Calculated properties

- clean (100)-oriented TiN surface, bis(acetylacetonato)dioxomolybdenum adsorbed on a full inhibitor layer of butanethiol (bound by BuSH → C4H9S* + ½ H2; 5.6 per nm²), surface cell area 1.78 nm²: r²SCAN+rVV10 (remark: not checked against measurements; its electronic state is in doubt; the reference layer relaxed to a lower form) molecular adsorption energy (negative if bound) -0.62 eV
- a-Si₃N₄ slab terminated by NH₂ (4.3 nm⁻²) and NH (4.3 nm⁻²), reaction N-[C6H12BO2]* + HfCl4 → N-HfCl3* + [C6H12BO2]Cl at a full inhibitor layer of pinacolborane (bound by HBpin + H* → BC6H12O2* + H2; 1.7 per nm²), 10 Pa gas pressure, 1.16 nm² cell: transition-state theory on ωB97M-V//r²SCAN+rVV10 (remark: not checked against measurements; an unconfirmed saddle; its edge-sharing tetrahedra may be unusually reactive; one patch of a glass that a learned potential made; the slab has a lower form; with estimated vibrations) log10 of the rate constant from the adsorbed state in s⁻¹ at 250 °C -4.2
- bare Ru(101̄0) surface, reaction Hf(NMe2)4 → C8H23HfN4* + H* (by C-H scission; Hf(NMe2)4 = tetrakis(dimethylamido)hafnium) at a full inhibitor layer of aniline (bound by aniline → C6H6N* + ½ H2; 3.3 per nm²), surface cell area 0.92 nm²: r²SCAN+rVV10 (remark: an unconfirmed saddle; r2SCAN+rVV10's magnetism here may be an artefact; the inhibitors move aside, over an unknown barrier) QTAIM charge of the reacting C atom at the transition state 0.63 e, QTAIM charge of the reacting H atom at the transition state -0.18 e
- bare Cu(111), reaction Cu(dmap)2 → Cu(dmap)* + dmap* (Cu(dmap)2 = bis(1-dimethylamino-2-propoxo)copper), 1.48 nm² cell: rev-vdW-DF2//r²SCAN+rVV10 (remark: r2SCAN+rVV10 missed its lab check on barriers; a higher saddle may lie on the way; a lower, reacted state exists) activation barrier from the adsorbed state 0.53 eV